Calculated properties

crystal	case	functional	remark	result
amorphous InGaZnO4 (cooled at 3 K/ps)	O atom (bonded to 2 In and 1 Zn at 1.87 to 2.10 Å), defect-free, quenched sample 6	HSE06 on r2SCAN geometries	such values missed their lab check; a learned potential made the glass	quadrupole coupling C_Q of ¹⁷O 3.77 MHz
amorphous ternary oxide containing gallium and zinc in a mole ratio of 1 to 2	O atom (bonded to 1 Ga and 2 Zn; 3.19 Å from the defect) at an O vacancy with one H 2.6 Å away (charge -1; as H on metal; the missing O was bonded to 4 Zn; the metals nearest to the vacant site are Zn at 1.5 Å, Zn at 1.6 Å, Zn at 1.8 Å, Zn at 2.1 Å and Zn at 3.5 Å)	r2SCAN meta-GGA	such values missed their lab check; a learned potential made the glass; metals trap two of the electrons, and in HSE06 such forms are almost never as stable as charge +1	quadrupole coupling C_Q of ¹⁷O 5.14 MHz; field-gradient asymmetry η 0.16
amorphous In-Ga-Zn-O (In:Ga:Zn = 2:1:3)	O atom (bonded to 2 Ga and 1 Zn; 3.73 Å from the defect) at interstitial H (charge -1; as H on metal; nearest metals Zn at 1.7 Å, Zn at 1.8 Å, Zn at 1.9 Å, Ga at 3.5 Å and In at 3.5 Å)	r2SCAN meta-GGA	such values missed their lab check; a learned potential made the glass; usually not the lowest form at this charge; includes a lasting rearrangement of the glass	quadrupole coupling C_Q of ¹⁷O 4.08 MHz; field-gradient asymmetry η 0.39
amorphous In-Ga-Zn oxide (In:Ga:Zn = 1:3:2)	O atom (bonded to 1 Ga and 3 Zn; 2.73 Å from the defect) at an O vacancy holding two H (charge +2; as one H on metal and a hydroxyl; the missing O was bonded to 1 Ga and 3 Zn; nearest metals Zn at 1.8 Å, Zn at 1.9 Å, Ga at 2.2 Å, Zn at 2.9 Å and Ga at 3.3 Å)	HSE06 on r2SCAN geometries	such values missed their lab check; a learned potential made the glass	quadrupole coupling C_Q of ¹⁷O 3.27 MHz
amorphous ternary oxide containing indium and zinc in a mole ratio of 5 to 1	O atom (bonded to 3 In; 3.09 Å from the defect) at interstitial H (charge -1; as H on metal; nearest metals In at 1.9 Å, In at 1.9 Å, In at 2.3 Å, In at 3.0 Å and Zn at 3.6 Å)	HSE06 on r2SCAN geometries	such values missed their lab check; a learned potential made the glass; usually not the lowest form at this charge	quadrupole coupling C_Q of ¹⁷O 6.14 MHz
amorphous In-Ga-Zn-O (In:Ga:Zn = 3:2:1)	O atom (bonded to 2 In and 1 Ga; 3.09 Å from the defect) at an O vacancy holding one H (charge +1; as H on metal; the missing O was bonded to 2 In and 1 Ga; nearest metals In at 1.9 Å, In at 2.1 Å, Ga at 2.7 Å, Ga at 3.1 Å and Ga at 3.4 Å)	r2SCAN meta-GGA	such values missed their lab check; a learned potential made the glass	quadrupole coupling C_Q of ¹⁷O 4.78 MHz; field-gradient asymmetry η 0.35
amorphous ternary oxide containing indium and gallium in a mole ratio of 2 to 1	O atom (bonded to 3 In and 1 Ga at 1.92 to 2.42 Å), defect-free quenched configuration #7	r2SCAN meta-GGA	such values missed their lab check; a learned potential made the glass; the sign means little, as η is near 1	quadrupole coupling C_Q of ¹⁷O 2.05 MHz; field-gradient asymmetry η 0.92
amorphous In-Zn oxide (In:Zn = 1:3)	O atom (bonded to 4 In; 2.74 Å from the defect) at an O vacancy (charge +2; the missing O was bonded to 2 In and 2 Zn; nearest metals Zn at 2.1 Å, Zn at 2.5 Å, In at 2.5 Å, Zn at 2.9 Å and In at 2.9 Å)	r2SCAN meta-GGA	such values missed their lab check; a learned potential made the glass; includes a lasting rearrangement of the glass	quadrupole coupling C_Q of ¹⁷O 2.21 MHz; field-gradient asymmetry η 0.82
amorphous Ga₂O₃	O atom (bonded to 3 Ga; 2.53 Å from the defect) at interstitial H (charge -1; as H on metal; nearest metals Ga at 1.6 Å, Ga at 1.8 Å, Ga at 2.8 Å, Ga at 2.9 Å and Ga at 3.0 Å)	HSE06 on r2SCAN geometries	such values missed their lab check; a learned potential made the glass; usually not the lowest form at this charge	quadrupole coupling C_Q of ¹⁷O 5.57 MHz
amorphous In-Ga-Zn-O (In:Ga:Zn = 1:3:6)	O atom (bonded to 2 Ga and 1 Zn; 2.94 Å from the defect) at an O vacancy (charge +2; the missing O was bonded to 1 Ga and 3 Zn; nearest metals Zn at 2.0 Å, Zn at 2.1 Å, Zn at 2.1 Å, Ga at 2.5 Å and Zn at 3.2 Å)	LAK on r2SCAN geometries	such values missed their lab check; a learned potential made the glass	quadrupole coupling C_Q of ¹⁷O 6.22 MHz
amorphous In-Ga-Zn oxide (In:Ga:Zn = 1:4:1)	O atom (bonded to 2 Ga and 1 Zn at 1.81 to 1.94 Å) (the higher in coupling of 2 such), defect-free, quenched sample 4	HSE06 on r2SCAN geometries	such values missed their lab check; a learned potential made the glass	quadrupole coupling C_Q of ¹⁷O 5.65 MHz
amorphous ternary oxide containing gallium and zinc in a mole ratio of 5 to 1	O atom (bonded to 3 Ga; 3.33 Å from the defect) at interstitial H (charge +1; as a hydroxyl; nearest metals Ga at 2.3 Å, Zn at 2.4 Å, Zn at 2.8 Å, Ga at 3.0 Å and Ga at 3.3 Å)	LAK on r2SCAN geometries	such values missed their lab check; a learned potential made the glass	quadrupole coupling C_Q of ¹⁷O 5.04 MHz
amorphous ternary oxide containing gallium and zinc in a mole ratio of 1 to 1	O atom (bonded to 2 Ga and 1 Zn at 1.88 to 1.94 Å), defect-free quenched configuration #5	r2SCAN meta-GGA	such values missed their lab check; a learned potential made the glass	quadrupole coupling C_Q of ¹⁷O 4.90 MHz; field-gradient asymmetry η 0.29
amorphous In-Ga-Zn-O (In:Ga:Zn = 10:1:1)	O atom (bonded to 2 In, 1 Ga and 1 Zn; to 3 In and 1 Ga without the defect; 3.86 Å from the defect) at interstitial H (charge -1; as a hydroxyl; nearest metals Zn at 2.5 Å, In at 2.6 Å, In at 2.8 Å, In at 2.9 Å and In at 3.3 Å)	r2SCAN meta-GGA	such values missed their lab check; a learned potential made the glass; it may ionize in a larger cell; metals trap two of the electrons, and in HSE06 such forms are almost never as stable as charge +1	quadrupole coupling C_Q of ¹⁷O 3.66 MHz; field-gradient asymmetry η 0.89
amorphous In-Ga-Zn oxide (In:Ga:Zn = 2:3:1)	O atom (bonded to 2 In, 1 Ga and 1 Zn at 1.93 to 2.40 Å), defect-free, quenched sample 7	r2SCAN meta-GGA	such values missed their lab check; a learned potential made the glass	quadrupole coupling C_Q of ¹⁷O -2.27 MHz; field-gradient asymmetry η 0.75
amorphous ternary oxide containing indium and zinc in a mole ratio of 2 to 1	O atom (bonded to 2 In and 2 Zn; 2.97 Å from the defect) at interstitial H (charge -1; as H on metal; nearest metals Zn at 1.6 Å, Zn at 1.7 Å, In at 2.9 Å, In at 3.3 Å and Zn at 3.6 Å)	HSE06 on r2SCAN geometries	such values missed their lab check; a learned potential made the glass; usually not the lowest form at this charge; includes a lasting rearrangement of the glass	quadrupole coupling C_Q of ¹⁷O 1.85 MHz